DFT results

Ga2O (P63mc)
functional: WC
remark: doubtful: it includes the strain energy of another functional's geometry
formation energy per atom: -0.79 eV/atom
lab value: Ga2O (phase not stated): formation enthalpy = -1.23 eV/atom (298 K)

trigonal Ru$_{3}$Rh$_{2}$Pt intermetallic (No. 156)
functional: HSE06
calculated bandgap energy: 0.00 eV

orthorhombic Zr$_{3}$TaNi$_{2}$ intermetallic (No. 42)
functional: r²SCAN
cell parameter a: 5.126 Å
unit-cell edge length b: 8.911 Å
unit cell dimension c: 9.162 Å
mass density: 9.079 g/cm³
average nearest-neighbor distance ⟨d$_{NN}$⟩: 2.658 Å

monoclinic Cu$_{2}$ZnSiS$_{3}$Se (No. 8)
functional: r²SCAN
calculated bandgap energy: 1.44 eV

trigonal hafnium zirconium oxide HfZr$_{2}$O$_{6}$ (No. 162)
functional: PBEsol
Debye temperature from elastic wave velocities: 556.6 K

monoclinic BiSbSeTe$_{2}$ (No. 10), uniaxial [010] strain of +0.75%
functional: HSE06+D3(BJ)
calculated bandgap energy: 0.18 eV

monoclinic ordered PtTeSe$_{0.5}$S$_{0.5}$ (No. 6)
functional: PBEsol
remark: doubtful: it relaxed to a cell whose proportions differ from the given one's by over 8%
electron-phonon resistivity at 300 K: 29.4 μΩ·cm

MgZn2SeTeS (Cm)
functional: r²SCAN
VRH shear modulus G: 23.66 GPa
Hill-averaged Young's modulus: 62.26 GPa
isotropic Poisson ratio (VRH): 0.316
polycrystalline longitudinal elastic wave velocity v$_{l}$: 4.460 km/s
shear sound speed (polycrystalline): 2.314 km/s

rhombohedral ordered AlAs$_{0.2}$Sb$_{0.8}$ (No. 160), under biaxial strain of -2.4% in the (0001) plane
functional: PBEsol
remark: without LO-TO splitting
highest-frequency Γ mode without LO–TO splitting: 362 cm⁻¹

tetragonal Ti$_{4}$AgZn intermetallic (No. 123)
functional: MACE-MPA-0 (machine-learned potential)
remark: doubtful: it relaxed to a cell whose proportions differ from the given one's by over 8%
wavenumber of the lowest-lying optical phonon at the Brillouin zone centre (negative if imaginary): 78.81 cm⁻¹

ilmenite zinc metastannate, under biaxial strain of +3% in the (0001) plane
functional: PBEsol
energy relative to the unstrained structure: 21.55 meV/atom
average in-plane stress (tensile positive): 9.822 GPa

monoclinic magnesium gallium oxide MgGa$_{4}$O$_{7}$ (No. 15), under 3 GPa
functional: r2SCAN+D3(BJ)-ATM
average ε$_{∞}$: 3.211
polarization-averaged long-wavelength refractive index: 1.792